Calculated properties

Crystal, System, Theory, Remark, C_Q (e²qQ/h) of ⁷¹Ga [MHz], Quadrupole asymmetry parameter η
a-InGaZnO₄ (cooling rate 3 K/ps), "Ga atom (with a share of the trapped electrons; neighbours O at 1.89, 1.91 and 1.95 Å; nearest metal Ga at 2.57 Å; 1.49 Å from the defect) at an O vacancy (charge 0; the missing O was bonded to 1 In and 2 Ga; nearest metals Ga at 1.5 Å, Ga at 1.7 Å, In at 2.4 Å, In at 3.2 Å and Ga at 3.6 Å)", LAK on r²SCAN geometries, "such values missed their lab check; a learned potential made the glass; the sign means little, as η is near 1", -17.6, 0.88